At the rev-vdW-DF2//r²SCAN+rVV10 level, amorphous SiO2 bearing 4.1 OH per nm², with adsorbed PH3 (intact molecule, surface coverage 0.69 nm^-2) (remark: the same calculation in r2SCAN+rVV10 missed its lab check; one small patch, and a learned potential made the glass; the surface is metastable, as it has a lower form) shows an electronic adsorption energy ΔE_ads, exothermic negative of -0.47 eV.
At the rev-vdW-DF2//r²SCAN+rVV10 level, GeH4 on hydroxylated m-HfO2 (-111) with 2.3 on-top OH, 2.3 bridging OH and 2.3 co-adsorbed H2O molecules per nm² (intact molecule, surface coverage 0.76 nm^-2) (remark: not checked against measurements) shows an electronic adsorption energy ΔE_ads, exothermic negative of -0.29 eV.
According to r²SCAN+rVV10, SiH4/β-Si3N4(10-10) with 4.5 NH2 and 4.5 NH per nm² (intact molecule, surface coverage 0.76 nm^-2) (remark: not checked against measurements) has an electronic adsorption energy ΔE_ads, exothermic negative of -0.29 eV.
According to RPBE//rev-vdW-DF2, the acetylacetonate species Zn(C2H5)(acac) adsorbed on the (110) face of molybdenum (acac: acetylacetonate) (remark: the same calculation in rev-vdW-DF2 missed its lab check; some starts fell apart, so it may be short-lived) has an adsorbate binding energy (negative = attractive) of -1.17 eV and a formation energy referenced to solid Zn and gas-phase CH4, H2O and H2 of 6.62 eV.
At the rev-vdW-DF2 level, acetic acid adsorbed on Co(0001), with a full layer of H in fcc hollows (intact molecule, surface coverage 1.19 nm^-2) (remark: not checked against measurements) shows an electronic adsorption energy ΔE_ads, exothermic negative of -0.29 eV.
According to RPA+rSE@PBEsol//r²SCAN+rVV10, MoOCl4 on fluorinated α-Al2O3(0001), bridging F density 15.3 × 10¹⁴ cm⁻² (intact molecule, surface coverage 0.73 nm^-2) (remark: not checked against measurements) has an electronic adsorption energy ΔE_ads, exothermic negative of -0.40 eV.
According to r²SCAN+rVV10//rev-vdW-DF2, CH3Cl adsorbed on Si-terminated PtSi(011) (axes b < a < c) (remark: the same calculation in rev-vdW-DF2 missed its lab check) has an adsorbate binding energy (negative = attractive) of -0.43 eV and an E_form (ref. CH4(g), HCl(g), H2(g)) of 0.52 eV.
At the rev-vdW-DF2 level, MeCHO adsorbed on TiN(111), with a full layer of NH in the places of the next N (intact molecule, surface coverage 1.08 nm^-2) (remark: not checked against measurements; an idealized termination) shows an electronic adsorption energy ΔE_ads, exothermic negative of -0.28 eV.
At the RPBE//rev-vdW-DF2 level, tmeda adsorbed on Ni-terminated δ-Ni2Si(100) (axes b < a < c) (tmeda: tetramethylethylenediamine) (remark: the same calculation in rev-vdW-DF2 missed its lab check) shows an adsorbate binding energy (negative = attractive) of -0.77 eV and an E_form (ref. CH4(g), NH3(g), H2(g)) of 6.39 eV.
At the RPA@PBEsol//r²SCAN+rVV10 level, HCl adsorbed on bare Si(111), with adatoms and rest atoms (2×2) (coverage 0.65 per nm², intact) (remark: not checked against measurements; at best metastable, as a reacted form is lower in r2SCAN+rVV10) shows an electronic adsorption energy ΔE_ads, exothermic negative of -0.15 eV.
At the r²SCAN+rVV10 level, the H2O/cubic TaN(100) adsorption system (bare surface, distorted) (intact molecule, surface coverage 0.65 nm^-2) (remark: this method missed its lab check; the thin slab distorts; the surface is metastable, as it has a lower form; at best metastable, as a reacted form is lower in r2SCAN+rVV10) shows an electronic adsorption energy ΔE_ads, exothermic negative of -1.07 eV.
According to r²SCAN+rVV10, NiCp2 adsorbed on bare Ir(111) (intact molecule, surface coverage 0.98 nm^-2) (remark: this method missed its lab check; partly dissociated, with a bond stretched by over 18%) has an electronic adsorption energy ΔE_ads, exothermic negative of -2.71 eV.